| Compound | Space group | Case | Functional | Remark | Result |
|---|---|---|---|---|---|
| intermetallic In2Au2Sn | P-3m1 | (10-10) surface plane, thickness t = 11.9 Å | rev-vdW-DF2 | - | density of states within about 0.2 eV of the Fermi level 0.483 states/eV per atom |
| intermetallic LaYAg2 | Fm-3m | Pt_{Ag} center, sublattice concentration 1/16 | r²SCAN | - | substitution energy -2.0 eV |
| HfSHBr | R3m | - | HSE06+D3 | - | lattice constant a 3.496 Å; lattice constant c 20.06 Å; density 6.840 g/cm³; mean distance to the nearest neighbour 2.319 Å; mean spacing of the layers 6.687 Å |
| NbNi3 | R-3m | (0001) surface, 6.4 Å film | r²SCAN+rVV10 | - | work function 5.0 eV |
| PtTe (platinum telluride) | P4_2/mmc | (101) surface plane, thickness t = 10.2 Å | r²SCAN | - | ionization energy 5.1 eV |
| intermetallic Hf2VZn | P4/mmm | (110) surface plane, thickness t = 16.2 Å | GGA-PBEsol | doubtful | net moment 0.1 μB/atom |
| pyrite-type SiN2 | - | Cu_{Si} center, sublattice concentration 1/8 | vdW-DF2 | - | net spin moment of the cell 1 μB; largest spin moment on one atom 0.374 μB |
| Zn2SnTiHf2N2 | Amm2 | - | GGA-PBEsol | - | volume 15 Å³/atom |
| SnS (tin sulfide) | Amm2 | Cl_{S} center (4-fold site), sublattice concentration 1/12 | r²SCAN+rVV10 | - | lattice constant a 3.927 Å; lattice constant b 9.448 Å; lattice constant c 8.278 Å; mean distance from the doped site to its 4 nearest neighbours 2.892 Å; change in volume per atom -0.060 % |
| BiCaO2I | I4mm | (100) surface plane, thickness t = 9.9 Å | HISS+SOC | - | calculated smallest direct gap 1.192 eV |
| ordered In0.5Ga0.5N | Cc | Vac_{N}[0] center (site 2 of 4), vs. pure elements, 32 atoms/cell | N12 | doubtful: it includes the strain energy of another functional's geometry | defect formation energy 2.5 eV |
| SrMg2O3 (strontium magnesium oxide) | Immm | (010) surface plane, thickness t = 4.1 Å | GGA-PBEsol | - | surface energy 0.9 J/m2 |